Simulation summary

r2SCAN meta-GGA predicts that Zn4CuRu (space group Amm2) has a volume of 13.2 Å³/atom.

r2SCAN, from the optical spectrum predicts that KTe2 (space group I4/mmm) has a plasma energy of the free electrons of 6.86 eV.